Computed values

When the neutral V_Si defect (next to 1 Ge, 4 Mo, 4 Si and 1 W) in MoWGeSi3 (P4/mmm, tetragonal) (48 atoms per supercell, pure elements as reference) is calculated with DFT-PBEsol, the formation energy is 2.84 eV.

We ran v2-sregTM on the (001) surface of Mg4LaIr2 (P42/mnm) (10.0 Å film) and found that its work function is 3.66 eV.

We ran optB88-vdW on a sheet of ZrHfS2Se2 (Pm, monoclinic) (2-layer) and found that its computed smallest direct gap is 0.753 eV.

When an Au3Ba4(0001) slab (R-3m, rhombohedral) (film 9.1 angstroms in thickness) is calculated with r2SCAN+rVV10, the work function is 2.31 eV.

We ran hybrid DFT (HSE06) on the (0001) surface of Mg3Bi2 (R-3c) (14.3 Å film) and found that its ionization potential is 5.37 eV.

When the In_Zn defect (site 2 of 2) in ZnMgO2 (C222, orthorhombic) (site fraction 1/12) is calculated with r2SCAN+D3(BJ)-ATM, the substitution energy is 1.34 eV.

When HfBa2O4 (I4/mmm, tetragonal) is calculated with hybrid DFT (HSE06) (remark: doubtful: two programs disagree under PBEsol), the volume is 16.5 Å³/atom.

We ran r2SCAN+D3(BJ)-ATM on the F_N defect (next to 2 Hf and 4 Sc) in Hf3Sc5N8 (R-3m, rhombohedral) (site fraction 1/16) (remark: doubtful: it includes the strain energy of another functional's geometry) and found that its substitution energy is 0.36 eV.

When Si3CSn2 (Cm) is calculated with PET-OMAD-S (machine-learned potential), the volume is 20.1 Å³/atom.

We ran hybrid DFT (HSE06) on the (100) surface plane of LuScO3 (lutetium scandate) (Pnma, orthorhombic) (film 11.3 angstroms in thickness) and found that its ionization potential is 6.81 eV.

We ran DFT (LDA) on the O_S defect in SiSSe (P-1, triclinic) (site fraction 1/12) (remark: doubtful: it includes the strain energy of another functional's geometry) and found that its substitution energy is -2.45 eV.

When Sn5SiGe4 (Cm, monoclinic) is calculated with HSEsol, the computed band gap is 0.00 eV.

We ran PET-OMat-S (machine-learned potential) on a SnPb4S5(110) slab (I4/m, tetragonal) (film 13.1 angstroms in thickness) and found that its surface energy is 0.24 J/m2.

We ran DFT-PBEsol on the Mn_V defect in GaVHf (I4/mmm, tetragonal) (site fraction 1/10) and found that its substitution energy is 0.04 eV.

We ran DFT (r2SCAN) on an AuZr(110) slab (P4/nmm, tetragonal) (film 12.4 angstroms in thickness) and found that its work function is 4.26 eV.

When Pb substituting for Ga in La2GaAl5 (Amm2) (1 in 4) is calculated with DFT (r2SCAN), the lattice constant a is 4.584 Å, the lattice constant b is 6.742 Å, the lattice constant c is 11.69 Å, the mean distance from the doped site to its 6 nearest neighbours is 2.942 Å and the change in volume per atom is 1.417 %.

We ran DFT (r2SCAN) on an In2Pt2Sr(010) slab (C2/m, monoclinic) (film 8.8 angstroms in thickness) and found that its surface energy is 0.98 J/m2.

When a neutral Ba vacancy in BaRh2P2 (I4/mmm) (25-atom cell) is calculated with DFT (r2SCAN), the mean outward shift of the defect site's first shell of neighbours is -0.035 Å and the largest shift of a host atom is 0.241 Å.

When the Te_P defect (4-fold site) in LiP (lithium monophosphide) (P21/c, monoclinic) (site fraction 1/32) is calculated with hybrid DFT (HSE06), the computed widest gap near the Fermi level is 0.794 eV, the computed gap between filled and empty levels is 0.794 eV, the net spin moment of the cell is 1 μB and the largest spin moment on one atom is 0.245 μB.

We ran DFT (r2SCAN) on the neutral V_Ge defect in BeK2GeTe4 (I-4, tetragonal) (32 atoms per supercell, pure elements as reference) and found that its formation energy is 1.81 eV.

When a neutral As-on-Nb antisite (site 2 of 2) in Nb4AlC2As (P-6m2) (32-atom cell, from the pure elements) is calculated with rev-vdW-DF2 (remark: doubtful: it includes the strain energy of another functional's geometry), the formation energy is 4.08 eV.

When the (11-20) surface of HgAs2 (P-3m1) (5.5 Å film) is calculated with DFT-PBEsol, the mean distance to the nearest neighbour is 2.618 Å, the distance between the film's outermost nuclei is 3.817 Å and the shortest distance between two atoms is 2.428 Å.

When Sn substituting for P in RbPS3 (Immm) (1 in 8) is calculated with DFT (r2SCAN) (remark: doubtful), the net spin moment of the cell is 0.231 μB and the largest spin moment on one atom is 0.089 μB.

We ran PBEsol+DMFT on Co2PdNi5 (R3m) and found that its largest lasting moment of a d shell in the paramagnet is 1.143 μB and its largest instantaneous moment of a d shell is 1.747 μB.